Sb5Se8 [No. 216], (001) surface plane, 17.5 Å film by r2SCAN meta-GGA (remark: doubtful: the cells may differ in a second way, such as a distortion that only some of them made, so their differences needn't come from the stated change) → surface energy 0.10 J/m²
Mn3Fe2Si3 [P63/mcm], Ni substituting for Mn, 1 in 12 by HSE06 hybrid DFT → density of states within about 0.4 eV of the Fermi level 0.262 states/eV per atom, spin polarisation near the Fermi level -26.23 %, net spin moment of the cell 51.5 μB, largest spin moment on one atom 3.450 μB